We ran r2SCAN, from the optical spectrum on Mg6Pd (I4/mmm) and found that its Drude plasma frequency is 6.91 eV.

We ran HSE06+D3 on GeH (P63/mmc) and found that its computed energy gap is 1.92 eV.

We ran PBEsol, harmonic on CaGe2Pd2 (I4/mmm, No. 139) (element: Ge) and found that its one-dimensional root mean square displacement of germanium atoms at 298 K (PBEsol) is 0.101 angstrom.

When GeSnTe2 (P4/mmm, No. 123) is calculated with r2SCAN meta-GGA, the net magnetization is 0.00 μ_B/atom.

When Zr3Cu4Si2 (P-62m) is calculated with r2SCAN meta-GGA, the formation enthalpy is -0.56 eV per atom.

Measurements on Sc2Se3 (Fddd) find a band gap of 2.13 eV. We ran HSE06 hybrid DFT on Sc2Se3 (C2/m) and found that its computed energy gap is 1.40 eV.

When O6Pb2SbSc (P312, No. 149) is calculated with HSE06 hybrid DFT, the net magnetization is 0.00 μ_B/atom.

When LaNi2Pt3 (P6/mmm) is calculated with r2SCAN meta-GGA, the atomic volume is 16.8 A^3/atom.

When HfMo2Pa (Fm-3m, No. 225) is calculated with r2SCAN meta-GGA, the atomic volume is 19.1 A^3/atom.

When Si8BAs (P1) is calculated with r2SCAN meta-GGA, the atomic volume is 18.6 A^3/atom.

We ran HSE06 hybrid DFT on LaO6PbSb (P312, No. 149) and found that its computed energy gap is 3.85 eV.

We ran r2SCAN, of the electrons alone, at long wavelengths on HgRb2S2 (I4/mmm, No. 139) and found that its birefringence is 0.337 and its n is 1.764.

When BCsH4O4 (P42_12, No. 90) is calculated with r2SCAN meta-GGA, the atomic volume is 10.9 A^3/atom.

When AgBi2NaS4 (C2/m, No. 12) is calculated with r2SCAN meta-GGA, the density ρ is 6.11 g/cc, the energy relative to the most stable decomposition products is 10 meV per atom and the E_coh is 3.12 eV per atom.

Measurements on Sb2Se5Sn2 (phase not stated) find a formation enthalpy of -338.6 kJ/mol (298 K, EMF). When Sb2Se5Sn2 (P-3m1, No. 164) is calculated with r2SCAN+rVV10, the formation enthalpy is -0.34 eV per atom.

When AuNiSr4 (P2_1/c, No. 14) is calculated with r2SCAN meta-GGA, the density ρ is 4.47 g/cc, the energy relative to the most stable decomposition products is 44 meV per atom, the E_coh is 2.81 eV per atom and the DOS at EF is 0.69 per eV per atom.